First-principles data

Sc-Co-Zn compound Sc<sub>2</sub>CoZn<sub>3</sub> in R-3m by r²SCAN => shortest Zn–Zn distance 2.53 Å, closest Co–Zn contact distance 2.58 Å, closest Sc–Co contact distance 2.97 Å